First-principles data

Calculations on the P42/mnm phase of SnO₂ containing 1.7×10²¹ sulfur atoms per cm³ in place of 3.12% of its oxygen atoms (periodic array of neutral dopants, at the undoped r2SCAN lattice, site symmetry m, no spin-orbit coupling) with HSE06 on r2SCAN geometries (remark: not checked against measurements; another form is close in energy, and other methods may prefer it) yield a shift of the valence band maximum on doping, referenced to the host atomic cores of -0.149 eV, a spectral weight retained by the valence band edge of 76 %, a S character at the top of the valence band of 3.8 %, a change in CBM energy due to doping, with the host atom cores as reference of 0.162 eV, a conduction-band-edge spectral weight after doping of 96 % and a percentage contribution of sulfur to the conduction band minimum (CBM) of 2.3 %.
With TASK on r2SCAN+rVV10 geometries, we obtain for 2H-WS2 (P63/mmc) with Br on 1.56% of the S sites (5.7×10²⁰ cm⁻³) (bulk layered crystal, periodic array of neutral dopants, at the undoped r2SCAN+rVV10 lattice, no spin-orbit coupling) (remark: not checked against measurements; its carriers are neither clearly free nor bound) a shift of the valence band maximum on doping, referenced to the host atomic cores of -0.021 eV, a spectral weight retained by the valence band edge of 99 %, a Br character at the top of the valence band of 0.1 % and an exchange splitting of the valence band maximum (minority minus majority spin) of 0.022 eV.
With HSE06 on r2SCAN geometries, we obtain for Ga-site-doped GaAs (F-43m) with 6.9×10²⁰ Ge atoms per cm³ (3.12% of that sublattice) (neutral dopants on a regular lattice, r2SCAN cell of the dopant-free crystal, SOC off) (remark: not checked against measurements) a shift of the valence band maximum on doping, referenced to the host atomic cores of -0.039 eV, a spectral weight retained by the valence band edge of 100 %, a Ge character at the top of the valence band of 0.6 %, a change in CBM energy due to doping, with the host atom cores as reference of -0.266 eV, a conduction-band-edge spectral weight after doping of 60 % and a percentage contribution of germanium to the conduction band minimum (CBM) of 12 %.
With HSE06 on r2SCAN geometries, we obtain for hexagonal ZnO (P63mc) with Zr substituting for 2.78% of the Zn atoms (1.2×10²¹ cm⁻³) (neutral dopants on a regular lattice, r2SCAN cell of the dopant-free crystal, SOC off) (remark: not checked against measurements) a shift of the valence band maximum on doping, referenced to the host atomic cores of -0.018 eV, a spectral weight retained by the valence band edge of 83 %, a Zr character at the top of the valence band of 0.1 %, a change in CBM energy due to doping, with the host atom cores as reference of -0.248 eV, a conduction-band-edge spectral weight after doping of 97 % and a percentage contribution of zirconium to the conduction band minimum (CBM) of 1.1 %.